Simulation summary

r2SCAN+DMFT at 600 K with a fixed double counting, paramagnetic gives Mn2FeSn3 (space group Cmmm) a DMFT gap in the paramagnetic phase of 0.0 eV, a largest equal-time local moment along one axis in DMFT of 3.12 Bohr magnetons and a largest PM-state long-lived site magnetic moment along one axis calculated with DMFT of 2.77 Bohr magnetons. r2SCAN+DMFT at 600 K with a fixed double counting, paramagnetic predicts that Ti3Si2 (space group P4/mbm) has a DMFT gap in the paramagnetic phase of 0.0 eV, a correlation-induced mass enhancement calculated with DMFT of 1.20, a largest equal-time local moment along one axis in DMFT of 1.63 Bohr magnetons and a largest PM-state long-lived site magnetic moment along one axis calculated with DMFT of 0.20 Bohr magnetons.